crystal; case; functional; remark; result
wurtzite Al0.67Sc0.33N with As on 4.17% of the anion sites; stress-free, one quasi-random Al32Sc16N46As2 cell, single domain; r²SCAN; not checked against measurements; "elastic constant C11 297 GPa; elastic constant C12 142 GPa; elastic constant C13 115 GPa; elastic constant C33 241 GPa; elastic constant C44 92 GPa"
polar orthorhombic (Pca21) Hf0.5Zr0.5O2 with Y on 6.25% of the cation sites, Ce on 3.12% of the cation sites and compensating vacancies on 1.56% of the O sites; stress-free, one quasi-random Zr15Hf14Y2CeO63 cell, single domain, axis 1 the long one and 3 along the polarization as counted from fluorite; r²SCAN+rVV10; not checked against measurements; "elastic constant C11 369 GPa; elastic constant C22 381 GPa; elastic constant C33 378 GPa; elastic constant C23 127 GPa; elastic constant C13 119 GPa; elastic constant C12 148 GPa"